Simulation summary

VZnRbO4 (P31c, No. 159) by DFT-r2SCAN -> formation energy -2.31 eV/atom